DFT results

LAK on r2SCAN geometries predicts that an O atom (bonded to 1 In and 2 Ga; 3.05 Å from the defect) at an O vacancy holding one H (charge +1; as H on metal; the missing O was bonded to 2 Ga and 1 Zn; nearest metals Ga at 1.7 Å, Zn at 1.8 Å, Ga at 2.8 Å, Zn at 3.4 Å and Ga at 3.7 Å) in low-density a-InGaZnO4 (ρ = 5.24 g/cm³) (remark: such values missed their lab check; a learned potential made the glass; the structure isn't a minimum in HSE06; includes a lasting rearrangement of the glass) has a quadrupole coupling C_Q of ¹⁷O of 4.29 MHz.